We ran r2SCAN+rVV10 on Fm-3m Ac(100) on Fm-3m NaCl(100) (remark: this method failed a lab check: work of separation) and found that its ideal work of separation (W_sep) is 0.580 J m-2. When the LiF(100)/NaLuS2(10-14) heterointerface is calculated with r2SCAN+rVV10 with HSE06 band edges, the valence band offset (LiF relative to NaLuS2) is -4.92 eV and the conduction band offset (LiF relative to NaLuS2) is 3.68 eV. We ran hybrid DFT (HSE06) on trigonal SrCuAlSi2S7 (space group P3_1) and found that its theoretical energy gap is 2.8 eV. When P-3m1 MgCl2(0001) on I-42d AgAlS2(110) is calculated with r2SCAN+rVV10, the ideal work of separation (W_sep) is 0.155 J m-2, the shortest nearest-neighbor distance across the interface is 3.40 Å and the dipole-induced potential shift at the interface is -0.0430 eV. We ran r2SCAN+rVV10 with HSE06 band edges on the SrSe(100)/LaP(100) heterointerface and found that its valence band offset (SrSe relative to LaP) is -1.28 eV and its conduction band offset (SrSe relative to LaP) is 1.58 eV. We ran r2SCAN+rVV10 on YOF(0001)/Bi2O2Se(101) and found that its ideal work of separation (W_sep) is 0.265 J m-2, its shortest nearest-neighbor distance across the interface is 2.85 Å and its dipole-induced potential shift at the interface is -0.182 eV. When HfGe2(001)/BaO2H2(10-1) is calculated with r2SCAN+rVV10, the shortest nearest-neighbor distance across the interface is 2.04 Å and the dipole-induced potential shift at the interface is 2.04 eV. We ran DFT (r2SCAN) on CdIn3GeN5 (space group C2221) and found that its atomization energy per atom is 3.69 eV atom⁻¹. We ran r2SCAN+rVV10 on Au(110)/Y2Ti2O7(110) (remark: this method failed a lab check: work of separation) and found that its ideal work of separation (W_sep) is 0.686 J m-2. When the BaSnO3(100)/LaSF(001) heterointerface is calculated with r2SCAN+rVV10 with HSE06 band edges, the valence band offset (BaSnO3 relative to LaSF) is -0.377 eV and the conduction band offset (BaSnO3 relative to LaSF) is -0.146 eV. We ran DFT (r2SCAN) on BaSrPbTiO6 (space group I-4) and found that its density ρ is 6.97 g/cm^3, its energy above the convex hull of competing phases is 40 meV atom⁻¹ and its atomization energy per atom is 5.48 eV atom⁻¹. When Ti8C5(0001)/AlGaN2(010) [wurtzite (10-10)] is calculated with r2SCAN+rVV10, the shortest nearest-neighbor distance across the interface is 2.03 Å and the dipole-induced potential shift at the interface is 0.653 eV.